First-principles data

PBEsol run on cubic NaMoO3 (Pm-3m) finished: ratio (cost of electron transfer between two ions)/(orbital broadening by hopping) = 0.53
PBEsol run on cubic SrVO3 (Pm-3m) finished: ratio (cost of electron transfer between two ions)/(orbital broadening by hopping) = 0.91